r2SCAN run on MnCuCo4Sn2 (P4/mmm) (remark: doubtful: it relaxed to a cell whose proportions differ from the given one's by over 8%) finished: magnetization M = 0.98 Bohr magnetons per atom
HSE06 run on orthorhombic MnRb₂Br₄ (Fmmm), +2% uniaxial strain along [001], other dimensions held finished: magnetization M = 0.00 Bohr magnetons per atom
r2SCAN run on tetragonal Au₃CoTi₄ (P4/mmm) (remark: doubtful) finished: magnetization M = 0.50 Bohr magnetons per atom
PBEsol run on Rh3Co (Pm-3m), -1.5% uniaxial strain along [110] finished: magnetization M = 0.66 Bohr magnetons per atom
r2SCAN run on hexagonal Ru₆TiGe₆ (P6/mmm) finished: magnetization M = 0.30 Bohr magnetons per atom
TM run on Co4Sn (R-3m) finished: magnetization M = 1.31 Bohr magnetons per atom
rSCAN run on tetragonal NiPtFeMn (P4mm), at 3 GPa (remark: not the ground state) finished: magnetization M = 2.03 Bohr magnetons per atom
PBEsol run on LaFe4Al8 (I4/mmm) finished: magnetization M = 0.43 Bohr magnetons per atom
v2-sregTM run on rhombohedral OsCdF₆ (R3̄) finished: magnetization M = 0.25 Bohr magnetons per atom
MS-PBEl run on MnCo2Ge (Fm-3m), +1.5% biaxial strain in the (001) plane finished: magnetization M = 1.25 Bohr magnetons per atom; vs experimental value: unstrained MnCo2Ge (Fm-3m): saturation moment per atom = 1.33 μB (bulk)
HSE06 run on Fe3Al (Fm-3m), +0.75% uniaxial strain along [110] finished: magnetization M = 1.99 Bohr magnetons per atom; vs experimental value: unstrained Fe3Al (Fm-3m): saturation moment per atom = 1.3 μB
r2SCAN run on orthorhombic NiMn₇ (Pmmm) (remark: doubtful) finished: magnetization M = 0.33 Bohr magnetons per atom